Calculated properties

Within r2SCAN meta-GGA, GdAuSb (gadolinium gold antimonide) [P63/mmc] is found to have a volume per atom of 25 Å^3/atom.